{"formula": "(101)-oriented alpha-cristobalite SiO2 with 4.9 Q3 Si-OH surface sites per nm²", "case": "band of the wag of CH2 bonded to two C (mixed with the twist of CH2 bonded to two C; 4 modes per cell) at the reacting site after the step O-H* + Ir(EtCp)(cod) → O-Ir(cod)* + EtCpH (cod = 1,5-cyclooctadiene), simulation cell of 1.6 nm²", "xc": "r²SCAN+rVV10", "remark": "not checked against measurements; the product may have lower forms", "per-cell infrared absorption intensity for light polarized normal to the surface [km/mol]": 0.6}